Calculated properties

With r²SCAN+U + SOC, we obtain for electrons in layered LiCoO2 [R-3m] a largest ratio of power factor to scattering time at 300 K of 34 ×10¹⁰ W/(m K² s), a largest ratio of power factor to scattering time at 600 K of 68 ×10¹⁰ W/(m K² s) and a largest ratio of power factor to scattering time at 900 K of 82 ×10¹⁰ W/(m K² s).